Computed values

Crystal  Symmetry  Functional  Result
VRh3Ga2  P4/mmm, no. 123  SevenNet-l3i5 (machine-learned potential)  elastic modulus C44 45.24 GPa; Poisson's ratio ν_H in the Hill approximation 0.398; longitudinal wave velocity of the polycrystalline aggregate 5.108 km/s; transverse elastic wave velocity in the polycrystal 2.104 km/s; Θ_D (elastic) 293.5 K
ordered In0.8Ga0.2As  I-4, no. 82  PET-MAD-S 1.6 (machine-learned potential)  elastic modulus C44 38.19 GPa; Poisson's ratio ν_H in the Hill approximation 0.287; Vickers hardness (empirical model) 4.222 GPa; longitudinal wave velocity of the polycrystalline aggregate 4.121 km/s; transverse elastic wave velocity in the polycrystal 2.252 km/s; Θ_D (elastic) 248.6 K